Formula, System, Method, Remark, Result
HF₂⁻ attack with Si–N bond breaking at the Si(NH₂)₂-NH site of a Si(NH₂)₂NH(SiH₂NH)₂ ring cluster representing silicon nitride in aqueous medium, "microsolvated by 3 extra waters, 1 mol/L etchant, associative route", r²SCAN-D4/SMD//B3LYP-D4, "this method missed its lab check; in ωB97M-V/SMD it lies below a neighboring minimum, so is no barrier from that side", "Gibbs energy of the second transition state relative to the separated reactants (H transfer, 25 °C) 23.1 kJ/mol; Gibbs energy of the third transition state relative to the separated reactants (H transfer, 25 °C) 24.7 kJ/mol"
single Mo adatom on a 1-ML pseudomorphic Cu overlayer on Rh(111), -, r²SCAN+rVV10, "this method missed its lab check on metal adatoms; the adatom is metastable, as it's lower once it enters or rearranges the surface; it's partly embedded in the top layer; the slab's magnetism may be an artefact; the added element's arrangement is assumed", adsorption energy from the free atom (negative if bound) -3.295 eV